DFT results

compound; space group; case; theory; remark; top zone-centre optical mode [cm-1]
BaHg; No. 221; +2% equibiaxial strain in (001); PET-OMat-S (machine-learned potential); without LO-TO splitting; 59